Simulation summary

When a slab model of the tetragonal ZrO2 (110) surface (P42/nmc, free-standing, 6 cation layers) (indexed with a = 3.6 Å, b = 3.6 Å, c = 5.2 Å, coverage of 2 HCl per 26 Å² on each surface) is calculated with r2SCAN+rVV10 (remark: not checked against measurements; the bare film is only metastable; it may have no barrier to the lower form; sensitive to the arrangement of H; only metastable), the IE shift vs. bare film (from bulk Ev, avg. of both faces) is 0.88 eV.